Computed values

Calculations on a SrS2(100) [I4/mcm]/AlN(10-10) [P6_3mc] junction with r2SCAN+rVV10 yield a work of separation (WoS) of 0.89 J m⁻², a closest atomic contact across the interface of 2.35 Å and a potential step due to the interface dipole of -0.41 eV. With r2SCAN+rVV10 with HSE06 band edges, we obtain for the CdTe(110) [F-43m]/HfSiO4(101) [I4_1/amd] heterojunction a valence band offset Ev(CdTe) − Ev(HfSiO4) of 2.23 eV and a conduction band offset Ec(CdTe) − Ec(HfSiO4) of -3.77 eV. With r2SCAN+rVV10, we obtain for P-6m2 MoP(10-10) on F-43m InAs(110) (remark: this method failed a lab check: work of separation) a work of separation (WoS) of 0.78 J m⁻². Calculations on Pnma MoGe2(100) on C2/m MgV2O6(10-1) with r2SCAN+rVV10 yield a closest atomic contact across the interface of 1.87 Å and a potential step due to the interface dipole of -0.34 eV. With DFT (r2SCAN), we obtain for a SrVO3/GaN(000-1) Schottky contact an interface energy per unit area of 0.73 J m⁻². Calculations on Cmcm Nb2B3(010) on Pnma Ca2Ge(100) with r2SCAN+rVV10 with HSE06 band edges (remark: this method failed a lab check: a barrier's change between two metals on one substrate) yield an n-type Schottky barrier of 0.10 eV and a p-type Schottky barrier of 0.60 eV. Calculations on a-Nb0.7Hf0.3O2.01N0.22 on a GaN substrate with r2SCAN with hybrid band edges (remark: a learned potential made the glass) yield a valence band offset (VBO, barrier for holes from GaN into Nb0.7Hf0.3O2.01N0.22) of 0.467 eV. Calculations on a BaNb4O6(001) [P4/mmm]/Pb2ZrTiO6(110) [I4mm] [perovskite (100)] junction with r2SCAN+rVV10 yield a closest atomic contact across the interface of 1.95 Å and a potential step due to the interface dipole of -2.24 eV. Calculations on a ScNi2/Ge(001) Schottky contact with r2SCAN with HSE06 band edges (remark: this method failed its lab check) yield an n-type Schottky barrier of 0.28 eV and a p-type Schottky barrier of 0.37 eV. With r2SCAN+rVV10, we obtain for a ZrMo2(100) [Fd-3m]/ZnO(11-20) [P6_3mc] junction (remark: this method failed a lab check: work of separation) a work of separation (WoS) of 3.11 J m⁻². With r2SCAN+rVV10, we obtain for a HfSiO4(110) [I4_1/amd]/NbN(100) [Fm-3m] junction (remark: this method missed its lab check) a film material's bulk k-value (static, out-of-plane) of 11.4 and an optical dielectric constant of the film's bulk crystal along the film normal of 3.66. Calculations on crystalline MoTaN2 deposited on a-Al2O3, with 2 interfacial O atoms per nm² with DFT (r2SCAN) (remark: a learned potential made the glass) yield a work function of the metal surface exposed by separating the interface of 4.657 eV and an unrelaxed W_sep of 2.876 J m⁻². Calculations on a Pt3In/InGaAs2(001) Schottky contact with DFT (r2SCAN) yield an interface energy per unit area of 0.49 J m⁻². Calculations on Fm-3m Au(111) on Fm-3m CaO(100) with r2SCAN+rVV10 (remark: this method failed a lab check: work of separation) yield a work of separation (WoS) of 0.79 J m⁻². Calculations on a Pa(101) [I4/mmm]/Pt2Si3(0001) [P6_3/mmc] junction with r2SCAN+rVV10 yield a work of separation (WoS) of 3.47 J m⁻², a closest atomic contact across the interface of 2.82 Å and a work function difference (Pa minus Pt2Si3) of -0.82 eV. Calculations on P6/mmm YSi2(10-11) on P4/nmm WO3(001) with r2SCAN+rVV10 with HSE06 band edges (remark: this method failed a lab check: a barrier's change between two metals on one substrate) yield an n-type Schottky barrier of -0.92 eV and a p-type Schottky barrier of 2.59 eV. Calculations on a Ti(10-10) [P6_3/mmc]/LaSF(001) [P4/nmm] junction with r2SCAN+rVV10 yield a closest atomic contact across the interface of 2.36 Å and a potential step due to the interface dipole of -0.34 eV. With r2SCAN+rVV10, we obtain for monolayer PdSe2 on Ru(10-10) (remark: the sheet didn't stay whole) an unrelaxed work of adhesion of 4.457 J m⁻², an interfacial separation d_int of 1.712 Å, a WF of the contact of 4.840 eV and a sheet-induced vacuum level shift of 0.331 eV. With dielectric-dependent PBE0, we obtain for a-Zr0.7Al0.3O1.85 on a Ge substrate (remark: a learned potential made the glass; this method failed its lab check) a calculated insulator band gap of 6.030 eV. With hybrid DFT (HSE06), we obtain for the GaP/Si(001) heterojunction with In replacing an interfacial Si atom (1.69×10¹⁴/cm²) a ΔE vs. main interface site (Si site, Si interior) of 0.91 eV and a relative energy E_rel on a lattice site in the 1st atomic plane of Si (main interface site taken as zero) of 0.00 eV. Calculations on an AlAs(110) [F-43m]/ZrS3(001) [P2_1/m] junction with r2SCAN+rVV10 yield a work of separation (WoS) of 0.32 J m⁻², a closest atomic contact across the interface of 2.25 Å and a potential step due to the interface dipole of -0.47 eV. With r2SCAN+rVV10, we obtain for a BeSiN2(010) [Pna2_1]/BaSi2O5(100) [Pnma] junction a work of separation (WoS) of 1.04 J m⁻², a closest atomic contact across the interface of 1.69 Å and a potential step due to the interface dipole of 4.07 eV. Calculations on the Ca4As2O(001) [I4/mmm]/SrSe(100) [Fm-3m] heterojunction with r2SCAN+rVV10 with HSE06 band edges yield a valence band offset Ev(Ca4As2O) − Ev(SrSe) of 1.15 eV and a conduction band offset Ec(Ca4As2O) − Ec(SrSe) of 0.07 eV. With r2SCAN+rVV10, we obtain for a MoSe2(0001) [P6_3/mmc]/P(010) [Cmce] junction a work of separation (WoS) of 0.35 J m⁻², a closest atomic contact across the interface of 3.50 Å and a potential step due to the interface dipole of -0.06 eV.